Ag5 Ca2 Zn5 (Pmmm, orthorhombic) was studied in r2SCAN, where its unscreened Drude plasma energy equals 6.58 eV, its minimum Drude plasma frequency over polarization directions equals 5.71 eV, its energy of the lowest plasmon mode equals 9.11 eV, its plasmonic quality factor −ε_1/ε_2 at 633 nm equals 1.7, its fraction of incident sunlight absorbed by an opaque specimen equals 20 % and its daylight transmission at 10 nm thickness equals 41 %.

Within r2SCAN, CaPd4Au8 (I4/mmm) is found to have an unscreened Drude plasma energy of 4.89 eV, a minimum Drude plasma frequency over polarization directions of 4.50 eV, a plasmonic quality factor −ε_1/ε_2 at 633 nm of 0.25, a fraction of incident sunlight absorbed by an opaque specimen of 37 %, a daylight transmission at 10 nm thickness of 30 % and a hyperbolic bandwidth of 0.00 eV.

Ca3 Pt8 Y1 (R3m, rhombohedral) was studied in r2SCAN, where its unscreened Drude plasma energy equals 4.55 eV, its plasmonic quality factor −ε_1/ε_2 at 633 nm equals 0.11, its fraction of incident sunlight absorbed by an opaque specimen equals 38 %, its daylight transmission at 10 nm thickness equals 25 %, its hyperbolic bandwidth equals 0.00 eV and its average interband ε₂ between 800 and 2500 nm equals 33.

Within r²SCAN+rVV10, Ge1 La8 S3 Se4 (R-3m, rhombohedral) is found to have an unscreened Drude plasma energy of 3.36 eV, a minimum Drude plasma frequency over polarization directions of 2.75 eV, an energy of the lowest plasmon mode of 11.62 eV, a fraction of incident sunlight absorbed by an opaque specimen of 53 %, a daylight transmission at 10 nm thickness of 64 % and a hyperbolic bandwidth of 0.00 eV.

In1 Ru3 Zr2 (P4/mmm, tetragonal) was studied in r2SCAN, where its unscreened Drude plasma energy equals 4.66 eV, its minimum Drude plasma frequency over polarization directions equals 4.54 eV, its energy of the lowest plasmon mode equals 12.49 eV, its fraction of incident sunlight absorbed by an opaque specimen equals 48 %, its daylight transmission at 10 nm thickness equals 20 % and its hyperbolic bandwidth equals 0.00 eV.

Co4 Nb1 Ti5 (P4/mmm, tetragonal) was studied in r2SCAN, where its unscreened Drude plasma energy equals 3.69 eV, its minimum Drude plasma frequency over polarization directions equals 2.84 eV, its energy of the lowest plasmon mode equals 16.52 eV, its fraction of incident sunlight absorbed by an opaque specimen equals 44 %, its daylight transmission at 10 nm thickness equals 21 % and its hyperbolic bandwidth equals 0.00 eV.

N6 Ti5 Zr1 (C2/m, monoclinic) was studied in r2SCAN, where its unscreened Drude plasma energy equals 6.76 eV, its minimum Drude plasma frequency over polarization directions equals 6.34 eV, its energy of the lowest plasmon mode equals 2.74 eV, its optical transparency window width ΔE above the plasmon equals 0.00 eV, its plasmonic quality factor −ε_1/ε_2 at 633 nm equals 3.7 and its fraction of incident sunlight absorbed by an opaque specimen equals 23 %.

Within r2SCAN, Ca3 In7 Pd4 (C2/m, monoclinic) is found to have an unscreened Drude plasma energy of 4.08 eV, a minimum Drude plasma frequency over polarization directions of 3.44 eV, an energy of the lowest plasmon mode of 11.26 eV, a plasmonic quality factor −ε_1/ε_2 at 633 nm of 0.88, a fraction of incident sunlight absorbed by an opaque specimen of 30 % and a daylight transmission at 10 nm thickness of 29 %.